Computed values

Ag₄As₂O₅ [Pnna, No. 52] by HSE → formation energy -0.6 eV/atom
Mo₁₆CaO₄₄ [R3̄, No. 148] by r²SCAN → volume 15 Å³/atom
alpha-Y2Si2O7 [P-1], Hf on Y's site by the study of a defect in HSE06 (with r2SCAN's lattice and size correction) → defect's donor level by HSE06, below the conduction-band bottom 1.25 eV, defect's acceptor level by HSE06, above the valence-band top 5.30 eV, defect's deepest level by HSE06, from the nearer band edge 1.25 eV
Bi₄Mg₂Ba₃(101̄) surface [C2/m, No. 12] by r2SCAN+rVV10 → work function 3.7 eV
Cu₂BaTe₂(210) surface [Pnma, No. 62] by r²SCAN → surface energy 0.4 J/m2
Y20Si11Bi [Amm2] by r²SCAN → volume 25 Å³/atom
Na2HgSiTe4 [I-42m], (100) surface by r2SCAN+rVV10 → ionization energy 5.5 eV
GeSb₄S₇ [P3̄m1, No. 164] by the study of doping limits (r2SCAN+rVV10, against HSE06's band edges) → n-type doping limit below the conduction-band bottom 0.652 eV, p-type doping limit above the valence-band top 0.68 eV